Within PBEsol, Pb substituting for Ti in Ti3AlC in R-3m (1 in 21) is found to have an energy of substitution of 4.79 eV. Within sX-LDA, a (010)-oriented ordered Ge₀.₇₅Si₀.₂₅ surface in P2₁/m, #11 (11.8 Å film with H-terminated surfaces) is found to have a computed electronic band gap of 1.14 eV. Within HSE06, an aluminum dopant on a germanium site (site 1 of 4) in ordered Zr₂.₅Ti₂.₅Ge₃ in Amm2, #38 (sublattice concentration 1/12) is found to have a D(E) averaged from about 0.4 eV below to about 0.4 eV above E_F of 0.403 states/eV per atom. a (112̄0)-oriented Mg₂Zn₃Se₂Te₃ surface in R3m, #160 (thickness t = 4.3 Å) was studied in PBEsol, where its surface energy σ equals 0.28 J/m². Fe substituting for Co in Co2PtPdSi2 in P4mm (12.5% Fe) was studied in r²SCAN, where its lattice constant a equals 3.546 angstrom, its lattice constant c equals 6.043 angstrom, its average distance from the dopant site to its 12 nearest neighbors equals 2.553 angstrom and its volume change per atom equals 0.874 %. The (101) surface of Sr2La4Sn3O2 in I4/mmm (4.8 Å film) was studied in MACE-MPA-0 (machine-learned potential), where its surface energy σ equals 0.65 J/m². Within PBEsol, a (100)-oriented SrNbNO₂ surface in I4cm, #108 (thickness t = 8.3 Å) is found to have an IP of 4.85 eV. MgAl₁₁N₈As₄ in Cm, #8 (two dopants in close proximity) was studied in r²SCAN+D3(BJ)-ATM, where its D(E) averaged from about 0.4 eV below to about 0.4 eV above E_F equals 0.080 states/eV per atom and its E_int of the pair (< 0 for attraction) equals 1.003 eV. LaB₄C₄ in P6̄m2, #187 was studied in MACE-MPA-0 (machine-learned potential), where its highest Γ-point phonon frequency of the simulation cell equals 905.0 1/cm. Within r²SCAN, Co4Cu in R-3m is found to have a net magnetization of 1.44 μB per atom. Within r²SCAN, ordered Ba₀.₂₅Ca₀.₇₅O in Pm3̄m, #221 is found to have a bulk modulus B_0 of 99 GPa. a (100)-oriented RbNaO surface in P4/nmm, #129 (thickness t = 8.1 Å) was studied in HLE17, where its IP equals 2.49 eV. In substituting for Ti in Ag4TiSe4 in I-42m (1 in 4) was studied in r²SCAN, where its lattice constant a equals 6.209 angstrom, its lattice constant c equals 11.84 angstrom, its average distance from the dopant site to its 4 nearest neighbors equals 2.621 angstrom and its volume change per atom equals 1.816 %. Within HSE06, a (101̄0)-oriented La₆IrSn₂ surface in P6̄2m, #189 (thickness t = 7.3 Å) is found to have a computed electronic band gap of 0.00 eV. Within r²SCAN, a neutral calcium-on-gallium antisite defect (8-fold site) in CaIrGa₃ in I4mm, #107 (25 atoms/cell) is found to have a D(E) averaged from about 0.4 eV below to about 0.4 eV above E_F of 0.441 states/eV per atom. A neutral missing antimony atom in BaMg₂Sb₂ in I4/mmm, #139 (supercell size: 45 atoms, reference: pure elements) was studied in PET-OMat-S (machine-learned potential), where its defect formation enthalpy ΔH_f equals 2.16 eV. a (010)-oriented Ba₂HgO₂Br₂ surface in C2/m, #12 (thickness t = 8.5 Å) was studied in PBEsol, where its surface energy σ equals 0.44 J/m². Within HISS, Nb substituting for Ta (site 3 of 4) in Ta4V2C3 in P3m1 (1 in 16) is found to have a D(E) averaged from about 0.4 eV below to about 0.4 eV above E_F of 0.277 states/eV per atom. Within PET-MAD-S 1.6 (machine-learned potential), a neutral vanadium-on-tungsten antisite defect in Zr₂V₃W in R3̄m, #166 (supercell size: 24 atoms, reference: pure elements) is found to have a defect formation enthalpy ΔH_f of 0.46 eV. Within HISS, a (110)-oriented LaTeO₄F surface in C2/m, #12 (thickness t = 11.8 Å) is found to have an IP of 10.82 eV. Within r²SCAN+D3(BJ), an arsenic dopant on a selenium site (next to 1 V and 2 Zr) in ZrVSe₄ in P2/m, #10 (As doping level: 25%) is found to have a D(E) averaged from about 0.4 eV below to about 0.4 eV above E_F of 0.483 states/eV per atom, a spin polarisation near the Fermi level of 45.01 %, a total spin moment per cell of 0.594 Bohr magnetons and a largest local spin magnetic moment μ_spin of 0.975 Bohr magnetons. a (100)-oriented CoPtNi₂ surface in I4/mmm, #139 (thickness t = 3.6 Å) was studied in HSE06, where its work function φ equals 4.59 eV. Within PBEsol, ZrFe₂Al in Immm, #71 is found to have an aggregate compressional wave velocity V_P of 6.554 km s⁻¹, a shear sound speed (polycrystalline) of 3.676 km s⁻¹ and a Debye temperature derived from elastic moduli of 513.4 K. Within PBEsol, a (101̄0)-oriented Fe₂PtNi surface in R3̄m, #166 (thickness t = 6.8 Å) is found to have an average nearest-neighbour interatomic distance of 2.447 angstrom, a film thickness (nucleus to nucleus) of 6.013 angstrom and a min. internuclear distance of 2.380 angstrom.